- oxygen vacancy in amorphous InGaZnO4 (cooling rate 270 K/ps), 168-atom sample no. 6: HSE06 (relaxed in HSE06) (remark: a learned potential made the glass; not checked against measurements; the RPA puts such levels lower in energy) CTL (+2/0) depth from the CBM, most stable site at each charge -0.15 eV